DFT results

[vdW-DF2] PrCoGe [P4/nmm]: density of electronic states g(E) within roughly 0.4 eV on either side of the Fermi level = 1.722 states/eV per atom, spin polarization P close to the Fermi level = 50.40 %, maximum atom-resolved spin moment = 2.028 μ_B
[vdW-DF2] HfTi5CuTe2 [Amm2]: density of electronic states g(E) within roughly 0.4 eV on either side of the Fermi level = 0.875 states/eV per atom